Simulation summary

AuRuY2 (space group P4/mmm, no. 123) / r2SCAN meta-GGA / gold electric field gradient (Vzz): -8.12 ×10²¹ V/m²
MnAc2NaO6 (space group P2_1/c, no. 14) / HSE06 hybrid DFT / calculated band-gap energy: 0.34 eV